Computed values

r²SCAN+rVV10 run on amorphous InGaZnO4 surface at a coverage of 6.9 OH per nm², surface Ga atom (bonded to 3 O, and to N of the adsorbate; 1.0 Å below the adsorbate-free surface's top heavy atom) beside reacted Zr(NMe2)4 (turned into C8H25N4Zr (with H from the slab, on Ga and O)), at a coverage of 0.86/nm² (remark: one small patch, and a learned potential made the glass; the surface is metastable, as it has a lower form; other products may be lower) finished: minimum bond distance r_min(Ga–O) = 1.84 angstrom, Ga-O bond length (max) = 1.88 angstrom, Ga–N bond length to the adsorbate = 1.96 angstrom